rock-salt CoO (Fm-3m), transition: Néel
functional: r2SCAN+U linear response
mean-field Néel temperature by linear response: 358 K
magnon bandwidth by linear response: 73 meV

BaOs2O6 (No. 162), transition: Néel
functional: r2SCAN linear response
mean-field Néel temperature by linear response: 1011 K
Curie-Weiss temperature by linear response: -1079 K

Th2Fe2In (No. 65), transition: Néel
functional: r2SCAN linear response
mean-field Néel temperature by linear response: 1444 K